Computed values

## reaction Ir(CH2CHCHCH2)Cp(g) + 4/3 O3(g) → Ir(s) + CpH(g) + 5/6 CH2CHCHCH2(g) + 2/3 CO2(g) + 4/3 O2(g)
optB88-vdW//rev-vdW-DF2 results
remark: this method missed its lab check, putting depositions too far uphill
ΔE_el for the reaction: -5.26 eV
ΔG_rxn (200 °C, each gas at 1 bar): -6.48 eV
ΔG_rxn (300 °C, each gas at 1 bar): -6.73 eV
ΔG_rxn (400 °C, each gas at 1 bar): -6.97 eV

## CH3C* → CH3* + C* on Al-terminated NiAl(100)
RPBE//rev-vdW-DF2 results
remark: not checked against measurements
ΔE_rxn (species adsorbed separately): -0.47 eV

## hydroxylated anatase TiO2(001) at a terminal OH coverage of 4.7 nm⁻², N atom (in C4H13N2Si; bonded to 2 C and Si; accepting an H bond from O) of the adsorbed product of the step O-H* + SiH(NMe2)3 → O-SiH(NMe2)2* + HNMe2, surface coverage 0.78 nm⁻²
PBEsol ΔSCF on r2SCAN+rVV10 geometries results
remark: its lab check passed, but had no case like this; the real surface's full reconstruction is left out; the product may have lower forms
N 1s binding energy (referenced to the vacuum level of the adsorbate-free surface, calibrated to one measured line): 404.50 eV

## monolayer WSe2, one impact of a neutral 25 eV Ar atom, θ_in = 0°, aimed 0.1 Å from the uppermost W atom along a line 1.84 Å and 1.87 Å from top Se atoms, surface at 0 K, depth below the host's top atom, negative if above
r2SCAN molecular dynamics results
remark: one trajectory, not a mean
potential energy change ΔV at 1.2 fs along the trajectory: -0.02 eV
potential energy change ΔV at 7.1 fs along the trajectory: 0.10 eV
potential energy change ΔV at 13.1 fs along the trajectory: 1.00 eV
potential energy change ΔV at 19.2 fs along the trajectory: 4.67 eV
potential energy change ΔV at 26.4 fs along the trajectory: 13.01 eV
potential energy change ΔV at 42.9 fs along the trajectory: 17.21 eV

## α-In2Se3-structured AlGaS2Se monolayer ordered S-Al-Se-Ga-S from its bottom face, reaction coordinate s = path length over all atoms, coherent switching at fixed lattice starting with the fourfold metal below and sixfold above, polar form: fourfold metal below
r2SCAN+rVV10 results
remark: not checked against measurements
energy relative to the start at s = 4.58 Å: -344.1 meV per 5-atom cell

## gaseous Ni(EtCp)2, name: bis(ethylcyclopentadienyl)nickel
binary-encounter-Bethe (BEB) theory on G0W0 levels//ωB97X-D3(BJ) results
remark: not checked against measurements
total electron ionization cross section at 8 eV: 0.248 Å²
total electron ionization cross section at 10 eV: 1.33 Å²
total electron ionization cross section at 12 eV: 2.83 Å²
total electron ionization cross section at 15 eV: 6.93 Å²
total electron ionization cross section at 20 eV: 15.0 Å²
total electron ionization cross section at 30 eV: 27.1 Å²

## Ge–O bond cleavage by aqueous F⁻ in Ge(OH)F2-OSiH3 (a cluster model of SiGe oxide), 1 M etchant, 3 more waters treated explicitly, associative channel
LC-ωPBE-D3(BJ)/SMD//B3LYP-D4 results
remark: this method missed its lab check; the change with temperature is unreliable
base-10 logarithm of the per-bond Eyring rate in s⁻¹ at 80 °C and an etchant concentration of 1 mol L⁻¹: 7.1

## rutile stannic oxide, Si atom occupying an O lattice site (Si(O)), dopant-favourable growth limit, (Δμ_Si, Δμ_O) = (-3.45, -2.81) eV with respect to the elements
r2SCAN with HSE06 band edges results
remark: an unsure finite-size correction; not checked against measurements
defect formation energy E^f for a mid-gap Fermi level: 0.75 eV

## breakdown of (CH3)2NNH2* into N(CH3)2* and NH2* on an Rh(111) surface carrying a preadsorbed F layer of 9.9 atoms per nm², 1.01 nm² surface supercell
r2SCAN+rVV10//rev-vdW-DF2 results
remark: the same calculation in rev-vdW-DF2 missed its lab check on clean surfaces' barriers; the barrier may be too high, as the path starts above the reactants' lowest state; any barrier to entering the layer is left out; the slab's lower magnetic state isn't used
saddle-point energy with respect to the gaseous reactant: -1.90 eV

## reaction Cu(hfac)(cod)* → Cu(cyclo[CH2CH2CHCHCH2CHCHCH])(hfac)* + H* on Al-terminated θ-CuAl2(001) precovered with 1.6 hfac per nm², 1.83 nm² cell, cod: 1,5-cyclooctadiene, hfac: hexafluoroacetylacetonate
r2SCAN+rVV10//rev-vdW-DF2 results
remark: the same calculation in rev-vdW-DF2 missed its lab check on clean surfaces' barriers; the barrier may be far too high, as the path may not begin at the reactant's lowest pose; the surface itself rearranges; the layer rearranges into a higher form than its reference, and a lower one may exist; the barrier may be too low, as DFT didn't follow the whole path; it binds differently on the clean surface
change in transition-state energy from the clean surface, with both energies relative to the gas: 0.97 eV

## the reactant complex of the gas-phase protolysis AlH(CH3)2 + CH3CH2OH → AlH(CH3CH2O)(CH3) + CH4, singlet
ωB97X-D3(BJ) results
d(H–C) for the bond formed by the reaction: 2.72 Å
MBO(H–C) for the bond formed during the reaction: 0.00

## α-quartz SiO2 in P3221, B on Si's site next to Zr on Si's site, charge 0, spin 1/2, about C1 symmetry, nucleus: O with 1 B at 1.48 Å and 1 Zr at 2.06 Å, with the most spin
r2SCAN on HSE06 geometries results
eQV_zz/h at the ¹⁷O nucleus: -9.23 MHz
local spin population from Voronoi analysis: 0.579 electrons

## amorphous form of Ga2O3, O atom (bonded to 2 Ga; to 3 Ga without the defect; 2.88 Å from the defect) at an O vacancy holding one H (charge -1; as H on metal; the missing O was bonded to 3 Ga; nearest metals Ga at 1.5 Å, Ga at 1.8 Å, Ga at 2.2 Å, Ga at 3.3 Å and Ga at 3.4 Å)
DFT-r2SCAN results
remark: not checked against measurements; a learned potential made the glass; metals trap two of the electrons; without the cell's charged background, about 0.2 eV higher per unit of positive charge; with the core hole its sign may differ
initial-state O 1s core-level binding energy shift relative to the O average in the defect-free film: -0.54 eV
initial-state ΔBE(O 1s) vs. the same atom without the defect: -0.41 eV

## diffusion of the pair of substitutional Ag and a vacancy on Si sites in bulk C11b MoSi2
DFT-PBEsol results
remark: not checked against measurements
migration barrier E_m: 0.80 eV

## a-HfO2 surface, no adsorbates, etch step SF6(g) → F (on 1 Hf) + SF5 (on 1 Hf and 1 O) (SF6 breaking its S-F bond), surface unit cell of 1.19 nm²
r2SCAN+rVV10 results
remark: one patch of a glass that a learned potential made
zero-point energy contribution to the activation energy from the adsorbed state: -0.12 eV
ΔZPE of the transition state relative to the separated reactants: -0.10 eV
ZPE contribution to the adsorption energy of the unreacted adsorbed state: 0.02 eV
zero-point energy correction to the reaction energy, from separated reactants to product: 0.02 eV

## AlN in P63mc, cleavage on the (10-11) plane, wurtzite structure, cut between atomic planes 0.39 Å apart, with Al outermost on both sides
DFT-r2SCAN results
normal traction T_n at rigid opening δ = 0.15 Å: 29.1 GPa
normal traction T_n at rigid opening δ = 0.3 Å: 45.7 GPa
normal traction T_n at rigid opening δ = 0.45 Å: 53.8 GPa
normal traction T_n at rigid opening δ = 0.6 Å: 56.4 GPa
normal traction T_n at rigid opening δ = 0.8 Å: 54.6 GPa
normal traction T_n at rigid opening δ = 1.05 Å: 48.0 GPa